1. Ag3NiCo4 (Cmmm, No. 65): HSE (remark: doubtful: it includes the strain energy of another functional's geometry) ΔH_mix relative to Ni5Ag3 (Cmmm) and Co5Ag3 (Cmmm) 18.35 meV per atom